Calculated properties

Within LDA, PS14Zn15 [Cm, #8] (remark: doubtful) is found to have a largest on-site spin moment of 0.000 μB.
Within revPBE, a Bi dopant on a Ge site (Bi_{Ge}) in GeO8Si2Sn [Cmmm, #65] (1 in 4) is found to have a largest on-site spin moment of 0.205 μB.
Within LDA, AgCs2F6Ti [Fm-3m, #225] is found to have a largest on-site spin moment of 0.735 μB.
Within PBE, Bi substituting for Ti in Ba2TiRuO6 [P4/mmm] (1 in 4) (remark: doubtful) is found to have a largest on-site spin moment of 1.185 μB.
A two-dimensional crystal of ClCrO [Pmmn, #59] (2 layers) was studied in HSEsol, where its largest on-site spin moment equals 2.465 μB.
Within PBE, a Sc dopant on a Hf site (Sc_{Hf}) in HfLi2O6W [R3, #146] (1 in 4) is found to have a largest on-site spin moment of 0.113 μB.
Within LDA, a two-dimensional crystal of Br2Cl2MnNi [C2/m, #12] (1 layer) is found to have a largest on-site spin moment of 4.477 μB.
A sheet of NiClI [R3m] (2 layers) was studied in optB88-vdW, where its largest on-site spin moment equals 1.332 μB.